First-principles data

Within HSE, tetragonal Be2 Mg1 Se4 Zn1 in P-42m, #111 is found to have a calculated direct gap Eg,dir of 3.496 eV and a hole eff. mass (directional harmonic avg.) of 0.395 m0.
rhombohedral O6 Pb1 Sc2 Sn1 in R3, #146 (+2% biaxial strain parallel to (0001)) was studied in DD-r2SCANH, where its calculated direct gap Eg,dir equals 4.098 eV.